DFT results

monoclinic hafnium(IV) oxide (No. 14), defect pair of Ti substituting for Hf and F substituting for O (Ti_{Hf}–F_{O}), charge 0, spin 1/2, on the O site with 3 Hf at a mean 2.08 Å, about C1 symmetry, nucleus: Hf with 7 O at 2.04 to 2.25 Å, 3.32 Å from the atom with the most spin by PBEsol on HSE06 geometries (remark: hardly checked against measurements for such a metal; the isotropic part lacks core polarization) => isotropic component of the ¹⁷⁷Hf hyperfine tensor 8.27 MHz, ¹⁷⁷Hf anisotropic hyperfine parameter b (A∥ = a + 2b) 0.25 MHz